DFT results

BaPtTeSe6 in P312, No. 149 by r2SCAN meta-GGA => E_form -0.48 eV per atom